First-principles data

DFT (r2SCAN) run on AlCo2Si (P4/mmm) finished: wavelength (dip in reflectance) = 720 nm, reflectance (dip in reflectance) = 32 %
r²SCAN+rVV10 run on La2MgCBi (P4/mmm) finished: wavelength (dip in reflectance) = 740 nm, reflectance (dip in reflectance) = 35 %
r²SCAN+rVV10 run on Y4SbTe3 (I4/mmm) finished: wavelength (dip in reflectance) = 660 nm, reflectance (dip in reflectance) = 14 %
DFT (r2SCAN) run on Pd4La2Ge3Si (P-4m2) finished: wavelength (dip in reflectance) = 400 nm, reflectance (dip in reflectance) = 33 %
DFT (r2SCAN) run on V4CuS8 (F-43m) finished: wavelength (dip in reflectance) = 510 nm, reflectance (dip in reflectance) = 29 %
DFT (r2SCAN) run on Sc3FeZn2 (P4/mmm) finished: wavelength (dip in reflectance) = 650 nm, reflectance (dip in reflectance) = 41 %
DFT (r2SCAN) run on Zr2AsN (P63/mmc) finished: wavelength (dip in reflectance) = 450 nm, reflectance (dip in reflectance) = 46 %
r²SCAN+rVV10 run on Zr2Y3N4 (P-3m1) finished: wavelength (dip in reflectance) = 390 nm, reflectance (dip in reflectance) = 14 %